First-principles data

monoclinic CdZn₃F₈ [C2/m, No. 12] by PET-MAD-S 1.6 (machine-learned potential) => B_0 94 GPa
hexagonal MnCo [P6̄m2, No. 187], +1.5% uniaxial deformation along [0001] by PBEsol => lowest ω_opt(Γ) (< 0 if imaginary) 215.7 1/cm